triclinic TaW₄S₈Se₂ (P1), arsenic at the selenium position (site 2 of 2), 1 out of 4 by r²SCAN+D3(BJ) (remark: doubtful: the average over energy may be far from the value at the Fermi level itself, and can even change the other way) → N(E) within ~0.4 eV of E_F 0.299 states/eV per atom
hexagonal HfRh₆SiP₃ (P-6), neutral rhodium vacancy (11-fold site), supercell of 33 atoms by MS-B86bl → N(E) within ~0.4 eV of E_F 0.446 states/eV per atom
trigonal Mg₃Ag₂Ga₄Al₂ (P-3m1) by hybrid DFT (HSE06) → N(E) within ~0.4 eV of E_F 0.243 states/eV per atom
hexagonal Zr₃RhCu₂Al₃ (P-62m) by vdW-DF3-opt1 (remark: doubtful: the average over energy may be far from the value at the Fermi level itself, and can even change the other way) → N(E) within ~0.4 eV of E_F 0.766 states/eV per atom
Ba5Au2Ga (I4/mcm) by r²SCAN+D4+SOC → N(E) within ~0.4 eV of E_F 0.972 states/eV per atom
monoclinic Ag₂SbTe₂Se (Cm), neutral selenium vacancy, supercell of 36 atoms by HSE12s (remark: doubtful: the average over energy may be far from the value at the Fermi level itself, and can even change the other way) → N(E) within ~0.4 eV of E_F 0.454 states/eV per atom
TiTaCo4Pt2 (Pmm2), neutral Co vacancy (site 1 of 4), 32-atom cell by r²SCAN+rVV10 (remark: doubtful) → N(E) within ~0.4 eV of E_F 0.494 states/eV per atom, spin polarization near the Fermi level -59.60 %, M_tot per cell 10.01 μB, highest spin moment of any atom 1.528 μB
tetragonal Nb₂CrPt₉ (P4/mmm), neutral niobium vacancy, supercell of 24 atoms by DFT-PBEsol → N(E) within ~0.4 eV of E_F 0.809 states/eV per atom, spin polarization near the Fermi level 37.74 %, M_tot per cell 6.059 μB, highest spin moment of any atom 3.147 μB
hexagonal Hf₅Si₄ (P6₃/mcm) by DFT (LDA) → N(E) within ~0.4 eV of E_F 0.441 states/eV per atom
trigonal ordered Ga₂.₅Al₁.₅N₃As (P3m1) by SCAN+rVV10 → N(E) within ~0.4 eV of E_F 0.095 states/eV per atom
Sr2PdPt3Sb4 (P-4m2), neutral Pd-on-Sb antisite (site 3 of 3), 30-atom cell by DFT-PBEsol → N(E) within ~0.4 eV of E_F 0.474 states/eV per atom
Ti7Co3 (P63mc), neutral Ti vacancy (site 2 of 3), 40-atom cell by hybrid DFT (HSE06) → N(E) within ~0.4 eV of E_F 0.750 states/eV per atom